Simulation summary

| Formula | Case | Theory | Remark | Infrared intensity (per cell, field normal to the surface) [km/mol] |
|---|---|---|---|---|
| (101)-oriented alpha-cristobalite SiO2 with 4.9 Q3 Si-OH surface sites per nm² | band of the bend of OH bonded to Si (mixed with the Si-O stretch of OH bonded to Si; motion of the slab's own bonds; the higher in wavenumber of 2 such; 2 modes per cell) at the reacting site before the step O-SiMe3* + ZrCl4 → O-ZrCl3* + SiMe3Cl (earlier: SiMe3(NMe2) binds at O-H and loses NMe2 as HNMe2), 1.6 nm² cell | rev-vdW-DF2 | not checked against measurements | 14 |